Calculations on the etch step (*O)3Si(OH) + H2O(g) + H2O(g) → (*O)2Si(OH)2 + *OH + H2O(g) (H2O breaking the Si-O back bond, with a second H2O as the proton's relay) on amorphous SiO2 with an OH coverage of 4.1 nm⁻² (Si site, starting Si-O bonds (Å): 1.59, 1.61, 1.64, 1.65, cell 1.45 nm²) with transition-state theory on RPBE//r2SCAN+rVV10 (remark: r2SCAN+rVV10 missed its lab check on barriers; a higher saddle may lie on the way; one patch of a glass that a learned potential made; one site of one small amorphous model; the surface is metastable, as it has a lower form) yield a log10 of the unimolecular rate constant in s⁻¹ at 25 °C, adsorbed state to transition state of -17.2, a log10 of the unimolecular rate constant in s⁻¹ at 250 °C, adsorbed state to transition state of -5.0 and a log10 of the unimolecular rate constant in s⁻¹ at 600 °C, adsorbed state to transition state of 1.4.